r2SCAN+rVV10 run on Tl₂Cu₂SnBr₆ in C2/m, #12 finished: effective mass mn* for electrons 10° away from the a axis = 1.3 mₑ, electron mass transverse to that direction = 0.32 mₑ